First-principles data

Crystal  Space group  Theory  Result
NaLiPdH6  F-43m, #216  r2SCAN+rVV10  heat of formation -0.15 eV atom⁻¹
CuAsTeSe  Pnma, #62  hybrid DFT (HSE06)  computed energy gap 0.79 eV
LiPr4Ga12  Im-3m  DFT (r2SCAN)  mean atomic volume 20.6 A^3/atom
RbBaYWO6  P4/nmm, #129  strained cells' stresses (r2SCAN)  longitudinal modulus used as AMSET input 252 GPa